DFT results

Compound  Symmetry  Case  Functional  Result  experimental value
CdGaNO  Pca2_1, orthorhombic  -  r²SCAN+rVV10  theoretical density 6.60 g/cm³; ΔE vs. competing phases 50 meV per atom; cohesive energy Ec 3.95 eV per atom  -
BiSc2Se  P6_3/mmc, hexagonal  -  r²SCAN+rVV10  theoretical density 6.62 g/cm³; cohesive energy Ec 4.70 eV per atom; DOS at EF 0.558 per eV per atom  -
Nb3N2  C2/m  -  r²SCAN  theoretical density 8.21 g/cm³; cohesive energy Ec 6.79 eV per atom; DOS at EF 0.478 per eV per atom  -
HfTa2B2  Immm  -  r²SCAN  theoretical density 12.75 g/cm³; cohesive energy Ec 7.42 eV per atom; DOS at EF 0.447 per eV per atom  -
Mg2Te3Zn  Cc, monoclinic  -  optB86b-vdW  theoretical density 4.28 g/cm³; ΔE vs. competing phases 12 meV per atom  -
BaMg2O3  Immm, orthorhombic  -  r²SCAN  theoretical density 4.90 g/cm³; ΔE vs. competing phases 46 meV per atom; cohesive energy Ec 5.19 eV per atom  -
SrV2O6 (strontium metavanadate)  Pnma, orthorhombic  -  r²SCAN+U  theoretical density 4.22 g/cm³; ΔE vs. competing phases -5 meV per atom  -
CaCuSb  Immm, orthorhombic  spin-paired calculation  r²SCAN  theoretical density 5.24 g/cm³; cohesive energy Ec 3.43 eV per atom; DOS at EF 0.133 per eV per atom  -
α-gallium  -  spin-paired calculation  r²SCAN+rVV10  theoretical density 6.12 g/cm³; cohesive energy Ec 3.03 eV per atom; DOS at EF 0.154 per eV per atom  Ga (Cmce): cohesive energy = 272 kJ/mol (enthalpy of atomisation); Ga (face-centred orthorhombic, Cmce): density = 5.91 g/cm³ (293 K)
Ag16In15PtSe8Te24  P1, triclinic  -  r²SCAN+rVV10  theoretical density 6.02 g/cm³; ΔE vs. competing phases 41 meV per atom; cohesive energy Ec 3.11 eV per atom; DOS at EF 0.00 per eV per atom  -
BeCu4Ho  P-6m2, hexagonal  -  r²SCAN  theoretical density 8.57 g/cm³; ΔE vs. competing phases 37 meV per atom; DOS at EF 0.56 per eV per atom  -
monoclinic zinc diarsenide  -  -  r²SCAN+rVV10  theoretical density 5.20 g/cm³; ΔE vs. competing phases -72 meV per atom; cohesive energy Ec 2.80 eV per atom  density = 5.08 g/cm³